According to r²SCAN, calcium gallium sulfide (CaGa2S4) (space group Cccm, No. 66) (600 K) has a lattice thermal conductivity along the a axis within a single 100 nm grain of 2.2 W m⁻¹ K⁻¹, a phonon thermal conductivity in the b direction inside one 100 nm grain of 0.90 W m⁻¹ K⁻¹ and a grain-interior phonon thermal conductivity parallel to c at 100 nm grain size of 0.85 W m⁻¹ K⁻¹.

According to r²SCAN, magnesium nickel chromium sulfide (Mg2NiCr3S8) (space group R-3m, No. 166) (300 K) (remark: metallic, and in good metals electrons carry most of the heat; the lattice part leaves out scattering by electrons, so may be too high) has a lattice thermal conductivity along the a axis within a single 100 nm grain of 4.3 W m⁻¹ K⁻¹, a phonon thermal conductivity in the b direction inside one 100 nm grain of 4.3 W m⁻¹ K⁻¹ and a grain-interior phonon thermal conductivity parallel to c at 100 nm grain size of 3.0 W m⁻¹ K⁻¹.

According to r²SCAN+rVV10, potassium lanthanum sulfide (KLaS2) (space group R-3m, No. 166) (600 K) has a lattice thermal conductivity along the a axis within a single 100 nm grain of 2.0 W m⁻¹ K⁻¹, a phonon thermal conductivity in the b direction inside one 100 nm grain of 2.0 W m⁻¹ K⁻¹ and a grain-interior phonon thermal conductivity parallel to c at 100 nm grain size of 0.83 W m⁻¹ K⁻¹.

According to r²SCAN+rVV10, Ba2Bi2O2Te3 (space group C2/m, No. 12) (300 K) has a lattice thermal conductivity along the a axis within a single 100 nm grain of 0.69 W m⁻¹ K⁻¹, a phonon thermal conductivity in the b direction inside one 100 nm grain of 2.1 W m⁻¹ K⁻¹ and a grain-interior phonon thermal conductivity parallel to c at 100 nm grain size of 0.85 W m⁻¹ K⁻¹.

According to r²SCAN, Ba2GeS3F2 (space group Pnma, No. 62) (300 K) has a lattice thermal conductivity along the a axis within a single 100 nm grain of 2.5 W m⁻¹ K⁻¹, a phonon thermal conductivity in the b direction inside one 100 nm grain of 1.4 W m⁻¹ K⁻¹ and a grain-interior phonon thermal conductivity parallel to c at 100 nm grain size of 1.5 W m⁻¹ K⁻¹.

At the r²SCAN+U level, NiCrO4 (space group Cmcm) (at 600 K) shows a lattice thermal conductivity along the a axis within a single 100 nm grain of 5.4 W m⁻¹ K⁻¹, a phonon thermal conductivity in the b direction inside one 100 nm grain of 3.9 W m⁻¹ K⁻¹ and a grain-interior phonon thermal conductivity parallel to c at 100 nm grain size of 4.2 W m⁻¹ K⁻¹.

At the r²SCAN+U level, MgNiGe2O6 (space group C2/c) (at 600 K) shows a lattice thermal conductivity along the a axis within a single 100 nm grain of 2.9 W m⁻¹ K⁻¹, a phonon thermal conductivity in the b direction inside one 100 nm grain of 2.4 W m⁻¹ K⁻¹ and a grain-interior phonon thermal conductivity parallel to c at 100 nm grain size of 3.9 W m⁻¹ K⁻¹.

According to r²SCAN+U, åkermanite-type Ba2MnGe2O7 (300 K) has a lattice thermal conductivity along the a axis within a single 100 nm grain of 1.4 W m⁻¹ K⁻¹, a phonon thermal conductivity in the b direction inside one 100 nm grain of 1.4 W m⁻¹ K⁻¹ and a grain-interior phonon thermal conductivity parallel to c at 100 nm grain size of 1.2 W m⁻¹ K⁻¹.

According to r²SCAN, CuAlTeSe (space group Cc, No. 9) (300 K) has a lattice thermal conductivity along the a axis within a single 100 nm grain of 2.9 W m⁻¹ K⁻¹, a phonon thermal conductivity in the b direction inside one 100 nm grain of 2.8 W m⁻¹ K⁻¹ and a grain-interior phonon thermal conductivity parallel to c at 100 nm grain size of 3.0 W m⁻¹ K⁻¹.

According to r²SCAN+rVV10, KGeH (space group P21/m, No. 11) (300 K) has a lattice thermal conductivity along the a axis within a single 100 nm grain of 1.7 W m⁻¹ K⁻¹, a phonon thermal conductivity in the b direction inside one 100 nm grain of 3.2 W m⁻¹ K⁻¹ and a grain-interior phonon thermal conductivity parallel to c at 100 nm grain size of 1.5 W m⁻¹ K⁻¹.

According to r²SCAN+U, Ba2Zn2Ga2Cr7Sn2O22 (space group P-3m1, No. 164) (600 K) (remark: metallic, and in good metals electrons carry most of the heat; the lattice part leaves out scattering by electrons, so may be too high) has a lattice thermal conductivity along the a axis within a single 100 nm grain of 3.1 W m⁻¹ K⁻¹, a phonon thermal conductivity in the b direction inside one 100 nm grain of 3.1 W m⁻¹ K⁻¹ and a grain-interior phonon thermal conductivity parallel to c at 100 nm grain size of 1.3 W m⁻¹ K⁻¹.

According to r²SCAN, titanium platinum antimonide (Ti3Pt4Sb4) (space group I-42m, No. 121) (600 K) has a lattice thermal conductivity along the a axis within a single 100 nm grain of 3.6 W m⁻¹ K⁻¹, a phonon thermal conductivity in the b direction inside one 100 nm grain of 3.6 W m⁻¹ K⁻¹ and a grain-interior phonon thermal conductivity parallel to c at 100 nm grain size of 3.2 W m⁻¹ K⁻¹.

At the r²SCAN level, barium aluminum oxide (BaAl4O7) (space group Pnma, No. 62) (600 K) shows a lattice thermal conductivity along the a axis within a single 100 nm grain of 1.7 W m⁻¹ K⁻¹, a phonon thermal conductivity in the b direction inside one 100 nm grain of 1.4 W m⁻¹ K⁻¹ and a grain-interior phonon thermal conductivity parallel to c at 100 nm grain size of 2.0 W m⁻¹ K⁻¹.

According to r²SCAN+rVV10, cobalt niobium sulfide (CoNb2S6) (space group P-1, No. 2) (300 K) has a lattice thermal conductivity along the a axis within a single 100 nm grain of 1.8 W m⁻¹ K⁻¹, a phonon thermal conductivity in the b direction inside one 100 nm grain of 13 W m⁻¹ K⁻¹ and a grain-interior phonon thermal conductivity parallel to c at 100 nm grain size of 5.7 W m⁻¹ K⁻¹.

According to r²SCAN, hafnium nickel palladium arsenide (Hf3NiPd3As4) (space group Pm, No. 6) (600 K) (remark: metallic, and in good metals electrons carry most of the heat; the lattice part leaves out scattering by electrons, so may be too high) has a lattice thermal conductivity along the a axis within a single 100 nm grain of 0.89 W m⁻¹ K⁻¹, a phonon thermal conductivity in the b direction inside one 100 nm grain of 1.4 W m⁻¹ K⁻¹ and a grain-interior phonon thermal conductivity parallel to c at 100 nm grain size of 1.2 W m⁻¹ K⁻¹.

According to r²SCAN, La2MnCuAs2O2 (space group P-4m2, No. 115) (600 K) (remark: metallic, and in good metals electrons carry most of the heat; the lattice part leaves out scattering by electrons, so may be too high) has a lattice thermal conductivity along the a axis within a single 100 nm grain of 3.0 W m⁻¹ K⁻¹, a phonon thermal conductivity in the b direction inside one 100 nm grain of 3.0 W m⁻¹ K⁻¹ and a grain-interior phonon thermal conductivity parallel to c at 100 nm grain size of 0.80 W m⁻¹ K⁻¹.

At the r²SCAN level, Sr2Cu3O4Br2 (space group I4/mmm) (at 600 K) shows a lattice thermal conductivity along the a axis within a single 100 nm grain of 2.2 W m⁻¹ K⁻¹, a phonon thermal conductivity in the b direction inside one 100 nm grain of 2.2 W m⁻¹ K⁻¹ and a grain-interior phonon thermal conductivity parallel to c at 100 nm grain size of 0.53 W m⁻¹ K⁻¹.

At the r²SCAN+rVV10 level, strontium bismuth fluoride (Sr5Bi3F) (space group I4/mcm, No. 140) (300 K) shows a lattice thermal conductivity along the a axis within a single 100 nm grain of 0.59 W m⁻¹ K⁻¹, a phonon thermal conductivity in the b direction inside one 100 nm grain of 0.59 W m⁻¹ K⁻¹ and a grain-interior phonon thermal conductivity parallel to c at 100 nm grain size of 0.67 W m⁻¹ K⁻¹.

According to r²SCAN+U, Rb2NaVOF5 (space group I4mm, No. 107) (300 K) has a lattice thermal conductivity along the a axis within a single 100 nm grain of 1.6 W m⁻¹ K⁻¹, a phonon thermal conductivity in the b direction inside one 100 nm grain of 1.6 W m⁻¹ K⁻¹ and a grain-interior phonon thermal conductivity parallel to c at 100 nm grain size of 1.5 W m⁻¹ K⁻¹.

At the r²SCAN level, potassium neptunium nitride (KNpN2) (space group C2/m, No. 12) (600 K) shows a lattice thermal conductivity along the a axis within a single 100 nm grain of 5.4 W m⁻¹ K⁻¹, a phonon thermal conductivity in the b direction inside one 100 nm grain of 3.6 W m⁻¹ K⁻¹ and a grain-interior phonon thermal conductivity parallel to c at 100 nm grain size of 1.7 W m⁻¹ K⁻¹.

At the r²SCAN level, CuU3O10 (space group P-1) (at 300 K) shows a lattice thermal conductivity along the a axis within a single 100 nm grain of 3.1 W m⁻¹ K⁻¹, a phonon thermal conductivity in the b direction inside one 100 nm grain of 2.7 W m⁻¹ K⁻¹ and a grain-interior phonon thermal conductivity parallel to c at 100 nm grain size of 3.3 W m⁻¹ K⁻¹.

At the r²SCAN level, stronadelphite (Sr5(PO4)3F) (300 K) shows a lattice thermal conductivity along the a axis within a single 100 nm grain of 1.1 W m⁻¹ K⁻¹, a phonon thermal conductivity in the b direction inside one 100 nm grain of 1.1 W m⁻¹ K⁻¹ and a grain-interior phonon thermal conductivity parallel to c at 100 nm grain size of 1.2 W m⁻¹ K⁻¹.

At the r²SCAN+U level, V2Si4O11 (space group P-1, No. 2) (600 K) shows a lattice thermal conductivity along the a axis within a single 100 nm grain of 2.3 W m⁻¹ K⁻¹, a phonon thermal conductivity in the b direction inside one 100 nm grain of 1.6 W m⁻¹ K⁻¹ and a grain-interior phonon thermal conductivity parallel to c at 100 nm grain size of 1.9 W m⁻¹ K⁻¹.

At the r²SCAN level, KSmHP3O10 (space group P-1, No. 2) (600 K) shows a lattice thermal conductivity along the a axis within a single 100 nm grain of 0.97 W m⁻¹ K⁻¹, a phonon thermal conductivity in the b direction inside one 100 nm grain of 0.85 W m⁻¹ K⁻¹ and a grain-interior phonon thermal conductivity parallel to c at 100 nm grain size of 1.0 W m⁻¹ K⁻¹.